DFT results

## GeV3C3Sn (Pmm2, No. 25)
GGA-PBE results
electronic DOS in a window of about ±0.2 eV centered on the Fermi energy: 0.538 states/eV per atom

## Ru2LaKO6 (P4/mmm, No. 123), +6.75% shear strain between [100] and [001]
GGA-PBE results
electronic DOS in a window of about ±0.2 eV centered on the Fermi energy: 0.705 states/eV per atom
strain energy: 12.05 meV atom⁻¹
shear stress τ: 4.629 GPa

## AlB3N2As2 (P3m1, No. 156)
DFT-LDA results
electronic DOS in a window of about ±0.2 eV centered on the Fermi energy: 0.218 states/eV per atom

## CuSr2O3 (Immm, No. 71)
r²SCAN results
electronic DOS in a window of about ±0.2 eV centered on the Fermi energy: 0.120 states/eV per atom

## Ag3Au3Sn2 (R-3m)
AM05 results
electronic DOS in a window of about ±0.2 eV centered on the Fermi energy: 0.244 states/eV per atom

## BaCaNb2O6 (P4mm)
GGA-PBE results
electronic DOS in a window of about ±0.2 eV centered on the Fermi energy: 0.257 states/eV per atom

## PtRhMo2 (Pmm2, No. 25), -1.6% biaxial strain in the (100) plane
RPBE results
electronic DOS in a window of about ±0.2 eV centered on the Fermi energy: 0.815 states/eV per atom

## MoReLi2O6 (R-3, No. 148)
GGA-PBEsol results
electronic DOS in a window of about ±0.2 eV centered on the Fermi energy: 0.449 states/eV per atom

## B11 TiAg (P4/nmm), +1.5% uniaxial strain along [100], other dimensions held
TPSS results
electronic DOS in a window of about ±0.2 eV centered on the Fermi energy: 0.451 states/eV per atom
⟨vF⟩: 4.133 10⁵ m/s
strain energy: 2.168 meV atom⁻¹
longitudinal stress in uniaxial tension (+) or compression (−): 3.080 GPa

## ordered Mo0.5W0.5 (Cmmm, No. 65), on the lattice of TiW
DFT-LDA results
electronic DOS in a window of about ±0.2 eV centered on the Fermi energy: 0.554 states/eV per atom
⟨vF⟩: 7.404 10⁵ m/s

## PdPt2TiSi4 (Pm, No. 6), -3% biaxial strain in the (001) plane
r²SCAN results
electronic DOS in a window of about ±0.2 eV centered on the Fermi energy: 0.505 states/eV per atom
strain energy: 23.27 meV atom⁻¹
mean biaxial stress (tension positive): -8.437 GPa

## WOS (Cmmm, No. 65), +2% uniaxial strain along [100], other dimensions held
GGA-PBE results
electronic DOS in a window of about ±0.2 eV centered on the Fermi energy: 0.374 states/eV per atom
strain energy: 8.072 meV atom⁻¹
longitudinal stress in uniaxial tension (+) or compression (−): 8.671 GPa

## ZnNTe3 (C2/m, No. 12)
vdW-DF-cx results
electronic DOS in a window of about ±0.2 eV centered on the Fermi energy: 0.511 states/eV per atom

## Cu2NiPt (C2/m, No. 12)
GGA-PBE results
electronic DOS in a window of about ±0.2 eV centered on the Fermi energy: 0.606 states/eV per atom
⟨vF⟩: 4.615 10⁵ m/s

## 1T-CrS2
GGA-PBEsol results
electronic DOS in a window of about ±0.2 eV centered on the Fermi energy: 0.658 states/eV per atom
⟨vF⟩: 2.716 10⁵ m/s
spin polarization near the Fermi level: 85.64 %
maximum spin magnetic moment on a single atom: 2.220 Bohr magnetons

## Mg3CuO4 (Pm-3m), +1% biaxial strain in the (001) plane, other dimensions held
optB88-vdW results
electronic DOS in a window of about ±0.2 eV centered on the Fermi energy: 0.172 states/eV per atom